Computed values

- N$_{2}$H$_{4}$ on an otherwise clean Ir(111) surface, coverage 0.98 × 10¹⁴ cm⁻², molecular state: r2SCAN+rVV10 shortest bond from adsorbate N to surface Ir 2.14 Å, largest change in N-N bond length on adsorption 0.044 Å, largest change in N-H bond length on adsorption 0.008 Å